Simulation summary

Task: estimate the r2SCAN meta-GGA result for sulfur incorporated on the chlorine sublattice (site 1 of 2) in MnPbNa2Cl6 (space group R3) (1/24 substitution).
Answer: unit-cell parameter a 6.928 angstrom, lattice parameter c 18.61 angstrom, average distance from the impurity site to the 4 nearest atoms 2.687 angstrom and atomic volume change ΔΩ/Ω_0 -0.565 %

Task: estimate the r2SCAN meta-GGA result for Zn4YMg (space group P6/mmm).
Answer: unit-cell parameter a 4.318 angstrom and lattice parameter c 6.750 angstrom

Q: What does r2SCAN meta-GGA give for La2Ni2GeAs (space group Amm2)?
A: The unit-cell parameter a is 8.409 angstrom, the lattice constant b is 4.146 angstrom, the lattice parameter c is 7.190 angstrom, the volumetric mass density is 7.191 g/cc, the average distance from each atom to its closest neighbor is 2.658 angstrom and the average distance between As and its 3 nearest neighbours is 2.395 angstrom.

Q: What does r2SCAN meta-GGA give for Y5ScN6 (space group C2/m)?
A: The unit-cell parameter a is 5.923 angstrom, the lattice constant b is 10.26 angstrom, the lattice parameter c is 5.920 angstrom, the volumetric mass density is 5.616 g/cc, the average distance from each atom to its closest neighbor is 2.383 angstrom and the conventional unit-cell parameter β is 109.5 deg.